[r2SCAN] V3AlC (space group Pnma) (remark: elastically unstable): elastic constant (C44) = 142 GPa, elastic constant (C55) = -38.5 GPa, elastic constant (C66) = 101 GPa
[r2SCAN] SmAgS₂ (space group P4₃2₁2): elastic constant (C11) = 106 GPa, elastic constant (C12) = 76.3 GPa, elastic constant (C13) = 29.4 GPa, elastic constant (C33) = 50.8 GPa, elastic constant (C44) = 15.7 GPa, elastic constant (C66) = 46.9 GPa